First-principles data

GaN(10$\bar{1}$0) slab whose top Ga atoms each carry one OH and whose top N atoms each carry one H, recoil ejection of NH from the surface, entire NH fragment knocked perpendicularly away from the surface, initially held by 3 N–Ga bonds with its N atom 2.22 Å lower than the highest atom, lateral cell area 0.99 nm², 0 K | r²SCAN molecular dynamics (remark: not checked against measurements) | residual outward E$_{trans}$ of escaped NH (est., E$_{recoil}$ = 8.318 eV) 0.34 eV | residual outward E$_{trans}$ of escaped NH (est., E$_{recoil}$ = 8.76 eV) 0.96 eV | residual outward E$_{trans}$ of escaped NH (est., E$_{recoil}$ = 9.495 eV) 1.97 eV